1. Ca₅Cu₆O₁₂ (P2/c, No. 13): hybrid DFT (HSE06) calculated bandgap 1.25 eV
2. ordered Ga₀.₈Al₀.₂Sb (R3m, No. 160), hole-type charge carriers: HSE06+SOC peak τ-scaled power factor σS²/τ at 600 K under the constraint abs(S) ≥ 100 μV K⁻¹ 11 ×10¹⁰ W/(m K² s)
3. TiSnO₄ (I4₁md, No. 109), Nb on the Ti site (Nb_{Ti}): r2SCAN with HSE06 band edges (remark: further charges may be stable) transition level ε(+1/0) measured from the VBM 3.23 eV, transition level ε(+1/0) measured down from the CBM 0.20 eV
4. KCe₂InBr₈ (P2/m, No. 10): hybrid DFT (HSE06) calculated bandgap 3.36 eV
5. double perovskite Sr₂DyNbO₆, W on the Nb site (W_{Nb}), in the growth limit that most favours this defect: r2SCAN with HSE06 band edges ΔE_f(q = +1) with the Fermi energy at the VBM -3.68 eV, ΔE_f(q = 0) with the Fermi energy at the VBM 0.48 eV, ΔE_f(q = -1) with the Fermi energy at the VBM 5.08 eV
6. Cu2BeGeS4 (I-42m), neutral Be vacancy, Be-rich: DFT (r2SCAN) (remark: ends as Cu on Be's site beside a vacancy of Cu) ΔM_tot 0.0 μB
7. In2Te2S (C2/m): r2SCAN+SOC S (undoped, highest-σ direction, 600 K) -522 uV/K
8. Rb3Tm3NpS8 (R-3m): r2SCAN+rVV10 (remark: 4f levels left out) spin-orbit-corrected formation energy per atom -2.109 eV per atom